Q: What does PET-MAD, on structures that it relaxed and DFT didn't give for the (010) face of O4 Sn1 V1 (space group Cmmm) (remark: on (010), with the saddle 0.63 eV below the gas)?
A: The E$_{a}$(H$_{2}$O(g) dissociative adsorption, MLIP//MLIP) is 0.00 eV.

Task: estimate the r²SCAN result for Au1 Cs1 Cu5 P2 (space group P4/nmm).
Answer: net magnetization 0.0 Bohr magnetons per atom

Task: estimate the r²SCAN result for Al1 Si1 Y1 (space group Cmcm).
Answer: average vacancy-set energy 1.79 eV

Q: What does r²SCAN give for Fe1 Gd1 Mg11 O36 Si11 (space group Pm) (remark: the magnetic order is undecided)?
A: The maximum local magnetic moment is 6.83 μ_B, the μ_0M_s is 0.05 T and the energetic preference for ferromagnetism over the lowest-lying alternative ordering is -9.8 meV per magnetic atom.

Q: What does r²SCAN give for the (001) face of P8 Ru7 Sr4 (space group P4$_{2}$/mmc)?
A: The workfunction is 1.5 eV.

Task: estimate the r²SCAN result for Ni2 Y1 Zr1 (space group P2$_{1}$/m).
Answer: mass density 6.79 g cm⁻³, energy of cohesion 5.19 eV per atom and density of states at the Fermi level 0.679 per eV per atom

Task: estimate the r²SCAN result for Fe1 Sb1 Zr1 (space group F$\bar{4}$3m).
Answer: mass density 7.59 g cm⁻³, energy relative to the most stable decomposition products 118 meV per atom, energy of cohesion 4.71 eV per atom and density of states at the Fermi level 0.38 per eV per atom

Q: What does r²SCAN give for the (010) face of Cu7 Nb3 O18 Ta2 V1 (space group C2/m)?
A: The surface energy σ is 0.8 J/m2.

Q: What does r²SCAN give for the (010) surface of AcNiC2 (space group Pmc21) (no spin)?
A: The surface energy σ is 1.1 J/m2.

Task: estimate the r2SCANh result for Sb32O47Te (space group P1).
Answer: atomic volume 18 A^3/atom

Q: What does r²SCAN give for Au2 Mo3 N2 (space group P$\bar{3}$m1)?
A: The atomic volume is 13 A^3/atom.

Q: What does r2SCAN+U give for Mn1 O3 Ra1 (space group P6$_{3}$/mmc)?
A: The mass density is 7.54 g cm⁻³ and the energy relative to the most stable decomposition products is -44 meV per atom.

Task: estimate the r²SCAN result for Ba2Be2ThO6 (space group C2/m).
Answer: net magnetization 0.0 Bohr magnetons per atom

Task: estimate the r²SCAN result for the (100) face of Al16 Li1 S16 Te8 (space group Cm) (remark: perhaps lowered by a distortion).
Answer: surface energy σ 0.5 J/m2

Q: What does r²SCAN give for Ca3 N2 (space group P$\bar{1}$)?
A: The mass density is 2.61 g cm⁻³, the energy relative to the most stable decomposition products is 87 meV per atom and the energy of cohesion is 4.03 eV per atom.
Experimentally, Ca3 N2 (Ia-3) has a density of 2.63 g/cm³ (given as specific gravity).

Task: estimate the r2SCAN+U result for Co1 Ge1 O6 Te1 (space group Cm).
Answer: K$_{0}$ 202 GPa

Q: What does r2SCAN+rVV10 give for Ba1 Bi2 Se4 (space group R$\bar{3}$m)?
A: The mass density is 6.69 g cm⁻³, the energy relative to the most stable decomposition products is 100 meV per atom and the energy of cohesion is 3.51 eV per atom.

Q: What does r²SCAN give for the (001) surface of TaNbC2 (space group P4/nmm) (remark: on (001), O next to Ta, H to C)?
A: The DFT-r2SCAN energy of side-by-side H$_{2}$O dissociation products is -0.50 eV.

Task: estimate the r2SCAN+rVV10 result for Li9Sr2Cu19 (space group P-3m1).
Answer: mean surface energy of the equilibrium morphology 0.63 J/m2, largest {hkl} Wulff area fraction 61 %, Wulff shape flatness 3.01, elongation of the Wulff shape 1, equilibrium crystal shape (ECS) sphericity Ψ 0.74 and formation energy of a 5-nanometer particle 0.128 eV per atom

Task: estimate the r2SCAN+rVV10 result for S1 Zn1 (space group P4$_{2}$/mnm).
Answer: mass density 3.98 g cm⁻³, energy relative to the most stable decomposition products 59 meV per atom and energy of cohesion 3.29 eV per atom
Experiment gives S1 Zn1 (phase not stated) a density of 4.1 g/cm³. Experiment gives S1 Zn1 (zinc blende, F-43m) a cohesive energy of 609 kJ/mol.

Task: estimate the r2SCAN+rVV10 result for Al3 B4 O12 Tl1 (space group R32).
Answer: shear modulus G 108 GPa and Young's modulus (Y) 275 GPa

Q: What does HSE06 give for O8 W3 Zn3 (space group R3m)?
A: The calculated E$_{g}$ (direct) is 1.88 eV and the calculated band gap including spin-orbit coupling is 1.64 eV.

Q: What does r2SCAN, averaged at 300 K, over all directions give for Mg2 O3 Zn1 (space group I4/mmm)?
A: The mean hole effective mass m$_{h}$* is 0.88 m_e.

Task: estimate the r2SCAN+U result for Ca8Ni15SiO24(O2)7(OH) (space group Pm).
Answer: formation energy per atom -1.5 eV per atom